Calculated properties

Within HISS, an O dangling bond with three Hf back bonds close to the interface of amorphous HfO<sub>2</sub> on monolayer MoS<sub>2</sub> (a-HfO<sub>2</sub> side of interface 2, d = 1.5 Å) (remark: one site in one model; a metastable level in HSE06; the defect moves or rebonds away from this site; the same calculation in HSE06 missed its lab check) is found to have a transition level above valence band of monolayer MoS2 (+1/0) of 0.91 eV.